TASK run on Sn on Ga's site with added H near the interface of amorphous SiO2 on β-Ga2O3(-201), 2.6 Å into the β-Ga2O3 from interface 1 (remark: one site in one model; a metastable level in HSE06; includes a wider rearrangement of the stack; its depth differs with its charge; the same calculation in HSE06 missed its lab check) finished: Fermi-level position of the +1/0 charge-state crossover above the β-Ga2O3 VBM = 3.07 eV
TASK run on an O vacancy with added 2 H near the interface of amorphous Al2O3 on β-Ga2O3(-201), 3.3 Å into the β-Ga2O3 from interface 1 (remark: one site in one model; a metastable level in HSE06; the same calculation in HSE06 missed its lab check) finished: Fermi-level position of the +1/0 charge-state crossover above the β-Ga2O3 VBM = 1.94 eV